Calculated properties

Q: What does PBE0-D3(BJ)//ωB97X-D3(BJ) give for the gas-phase DEA pathway of TiF3(OH) with TiF3⁻ as the ionic fragment and OH as the neutral fragment (remark: not checked against measurements)?
A: The thermochemical threshold energy at 0 K is 3.56 eV.

Q: What does transition-state theory on r2SCAN+rVV10 give for HfCl4 adsorbed on a full inhibitor layer of diethyl disulfide (bound by Et2S2 → 2 C2H5S*; 2.5 per nm²), less one molecule per cell, on Ru(0001) (clean surface) (1.57 nm² periodic slab, gas held at 10 Pa) (remark: not checked against measurements; with estimated vibrations)?
A: The log10 of the equilibrium fractional coverage by the intact molecule, ignoring reactions (250 °C) is 0.0.

Task: estimate the HSE06 result for the point defect C_Sb in zinc blende InSb (remark: this method missed its lab check).
Answer: highest stable charge 0.00 e and lowest stable charge -1 e

Task: estimate the harmonic transition-state theory on optB88-vdW//rev-vdW-DF2 result for the reaction BHOC(CH3)(CHC(CH3)(O))* → acac* + BH* on Mo(321) (acac: acetylacetonate) (remark: the same calculation in rev-vdW-DF2 missed its lab check on barriers).
Answer: log10 of the forward rate constant in s⁻¹ (200 °C) 8.9, log10 of the forward rate constant in s⁻¹ (300 °C) 9.6, log10 of the forward rate constant in s⁻¹ (400 °C) 10.1 and log10 of the backward rate constant in s⁻¹ (300 °C, per site at unit coverages) 6.3

Q: What does r2SCAN-D4/SMD//B3LYP-D4 give for the aqueous cleavage of the Si-O bond of Si(OH)3-OSi(OH)F2 (a cluster model of SiO2) by OH⁻ (3 further explicit waters, etchant at 1 mol/L, associative path) (remark: this method missed its lab check)?
A: The Gibbs energy of the reactant complex relative to the separated reactants (25 °C) is -57.6 kJ/mol, the Gibbs energy of the first transition state relative to the separated reactants (Si-O forms and 2 H transfers, 25 °C) is 6.0 kJ/mol, the Gibbs energy of the intermediate relative to the separated reactants (adduct, 25 °C) is -24.4 kJ/mol, the Gibbs energy of the second transition state relative to the separated reactants (Si-O breaks, 25 °C) is -3.0 kJ/mol and the Gibbs energy of the product complex relative to the separated reactants (25 °C) is -49.2 kJ/mol.

Q: What does PBE0-D3(BJ)//ωB97X-D3(BJ) give for the gas-phase dissociative ionization e⁻ + Ir(EtCp) → Ir + EtCp⁺ + 2 e⁻ (remark: not checked against measurements; includes a large, rough spin-orbit shift; a ground state's spin is unsure)?
A: The thermochemical threshold energy at 0 K is 10.74 eV.

Task: estimate the LC-ωPBE-D3(BJ)/SMD//B3LYP-D4 with no outer waters result for the aqueous conversion of [In(C4H4O6)(H2O)4]⁺ (octahedral, singlet, ligand bound by 1 alcohol O and 1 carboxyl O, protonated at alcohol O and carboxyl O) to [In(C4H5O6)(OH)(H2O)4]⁺ (octahedral, singlet, ligand bound by 1 carboxyl O, protonated at alcohol O ×2 and carboxyl O) (balanced by liquid water; ligand, in any protonation state: L-tartrate) (remark: not checked against measurements).
Answer: standard Gibbs energy change at 25 °C 21.9 kJ/mol

Q: What does r2SCAN-D4//ωB97X-D3(BJ) give for the dissociative attachment process e + ReH3 → H⁻ + ReH2 in the gas phase (remark: not checked against measurements; a ground state's spin is unsure)?
A: The thermochemical threshold energy at 0 K is 2.04 eV.

Q: What does r2SCAN with HSE06 band edges give for the point defect O_i in β-MoSi2 in #180 (chemical potentials referenced to the elemental phases) (remark: an unsure finite-size correction; a lower state may be missing; not checked against measurements)?
A: The formation energy with Fermi level in mid gap is 0.74 eV and the most stable charge with Fermi level in mid gap is 0.00 e.

Task: estimate the LAK on r2SCAN geometries result for an O atom (bonded to 2 Ga and 1 Zn; 3.73 Å from the defect) at interstitial H (charge -1; as a hydroxyl; nearest metals Ga at 2.5 Å, Ga at 2.5 Å, Zn at 2.6 Å, Zn at 2.7 Å and Ga at 3.1 Å) in amorphous Ga-Zn-O with Ga:Zn = 2:1 (remark: such values missed their lab check; a learned potential made the glass; metals trap two of the electrons, and in HSE06 such forms are almost never as stable as charge +1; includes a lasting rearrangement of the glass).
Answer: quadrupole coupling C_Q of ¹⁷O 4.24 MHz

Q: What does r2SCAN give for H interstitial near the amorphous Al2O3/amorphous InGa3Zn2O8 interface (depth of 1.4 Å in amorphous InGa3Zn2O8 from interface 2, 1 O neighbor(s) in charge state +1, 2 Ga neighbor(s) in charge state -1) (remark: one site in one model; the same calculation in HSE06 missed its lab check)?
A: The effective correlation energy U (charge 0) is -3.19 eV.

Task: estimate the binary-encounter-Bethe (BEB) theory on Hartree-Fock orbitals with an ωB97M-V threshold result for gaseous WHF (name: fluorohydridotungsten) (remark: not checked against measurements; Hartree-Fock's electronic state may differ from DFT's).
Answer: electron-impact ionization rate coefficient (Maxwellian electrons, kT = 2 eV) 3.1e-16 m³/s, electron-impact ionization rate coefficient (Maxwellian electrons, kT = 3 eV) 2.1e-15 m³/s, electron-impact ionization rate coefficient (Maxwellian electrons, kT = 5 eV) 1.2e-14 m³/s and electron-impact ionization rate coefficient (Maxwellian electrons, kT = 10 eV) 5.2e-14 m³/s